PuS2I2 in C2/m was studied in r2SCAN+rVV10, where its density of states effective mass of holes equals 9.9 m_e, its effective density of states for holes at T = 300 K equals 7.9e+20 cm⁻³ and its splitting between the top valence band and the next same-spin band equals 0.00 eV.

Within r2SCAN+rVV10, SiSe2 in Cmc2_1 is found to have a density of states effective mass of holes of 2.4 m_e, an effective density of states for holes at T = 300 K of 9.1e+19 cm⁻³ and an energy separation ΔE to the next valence band of 0.29 eV.

Within r2SCAN+rVV10, SiAsSe in Pnna is found to have a density of states effective mass of holes of 3.7 m_e, an effective density of states for holes at T = 300 K of 1.8e+20 cm⁻³ and an energy separation ΔE to the next valence band of 0.00 eV.

C18H26Mo4N6O14 in P-1 was studied in r2SCAN+rVV10, where its density of states effective mass of holes equals 11 m_e, its effective density of states for holes at T = 300 K equals 9.4e+20 cm⁻³ and its energy separation ΔE to the next valence band equals 0.12 eV.

Within r2SCAN+rVV10, C8H16BaN4O9S2 in P-1 is found to have a density of states effective mass of holes of 5.9 m_e, an effective density of states for holes at T = 300 K of 3.6e+20 cm⁻³ and an energy separation ΔE to the next valence band of 0.02 eV.

Within r2SCAN+U+rVV10, Co(OH)2 in C2/m is found to have a density of states effective mass of holes of 3.9 m_e, an effective density of states for holes at T = 300 K of 1.9e+20 cm⁻³ and a splitting between the top valence band and the next same-spin band of 0.11 eV.

Zn2P2S6 in C2/m was studied in r2SCAN+rVV10, where its density of states effective mass of holes equals 1.7 m_e, its effective density of states for holes at T = 300 K equals 5.5e+19 cm⁻³ and its energy separation ΔE to the next valence band equals 0.40 eV.

Within r2SCAN+rVV10, ordered RhTeBr0.5Cl0.5 in Cm is found to have a density of states effective mass of holes of 2.0 m_e, an effective density of states for holes at T = 300 K of 7.2e+19 cm⁻³ and an energy separation ΔE to the next valence band of 0.46 eV.